Simulation summary

Compound & System & Method & Remark & ΔE$_B$(Ru 3d5/2) relative to the substrate line [eV] \\
\hline
RuAl(110) (clean surface) & surface Ru atom (bonded to H, 6 Al and 4 Ru, and to C of the adsorbate; level with the adsorbate-free surface's top heavy atom) beside reacted Sn(NMe2)4 (split into C6H18N3Sn (on Al and Ru) and C2H6N (on Al and Ru)), coverage 1.00 per nm² & PBEsol ΔSCF on r²SCAN+rVV10 geometries & its lab check passed, but had no case like this; other products may be lower & -0.07 \\